hexagonal Co1 Re1 Si1 [No. 189] / MACE-MPA-0 (machine-learned potential) / Hill-averaged shear modulus GH: 111.7 GPa / Hill Young's modulus EH: 291.9 GPa / C11: 398.1 GPa / C12: 171.1 GPa / C13: 201.6 GPa / C33: 319.4 GPa
rhombohedral Al3 B1 Sb7 Tl3 [No. 160] / MS0 / DOS within ~0.4 eV of EF: 0.111 states/eV per atom
HfSn3O8 [P2], at 12 GPa / r2SCAN / a: 4.749 angstrom / unit-cell parameter b: 5.586 angstrom / lattice parameter c: 5.127 angstrom / ρ: 8.091 g/cm³ / ⟨dNN⟩: 1.998 angstrom / minimum first-shell coordination distance d_min of Sn: 1.986 angstrom
monoclinic Al2 S1 Se2 [No. 9], -0.5% [001] uniaxial strain / PBEsol / CBM effective mass: 0.22 m₀
tetragonal Ta1 V8 [No. 139], -0.75% equibiaxial strain in (001) / r2SCAN / DOS within ~0.2 eV of EF: 1.543 states/eV per atom / elastic strain energy: 1.475 meV per atom / mean in-plane normal stress in the tension-positive convention: -2.133 GPa
cubic PdCl2 (palladium dichloride) [No. 205] / PBEsol (remark: doubtful: the cell is unstable against strain in DFT) / bulk modulus: 86 GPa
V7Ge [Pm-3] / r2SCAN / formation energy from the elements: -0.21 eV per atom
rhombohedral ordered Ga0.5Al0.5As0.75Sb0.25 [No. 160] / HSE06 (remark: doubtful: it includes the strain energy of another functional's geometry) / formation energy from the elements: -0.44 eV per atom
ecandrewsite (zinc metatitanate), -0.5% [0001] uniaxial strain / rigid-ion Morse (force field) / volume: 10.3 Å³ per atom
triclinic Te4 Ti2 V1 [No. 2], +2.4% equibiaxial strain in (001) / r2SCAN / DOS within ~0.4 eV of EF: 0.432 states/eV per atom / spin polarisation in the vicinity of the Fermi level: 78.61 % / largest local magnetic moment (spin contribution): 2.539 μB
rhombohedral In1 Sb3 Te6 [No. 166], R-3m site ordering, fraction of unlike pairs = 0% / r2SCAN+D3(BJ) / ρ: 6.445 g/cm³ / ⟨dNN⟩: 3.005 angstrom / a: 4.267 angstrom / lattice parameter c: 122.1 angstrom
Sc4ZrZn5 [P4/mmm] / r2SCAN+D3(BJ) / volume: 18.1 Å³ per atom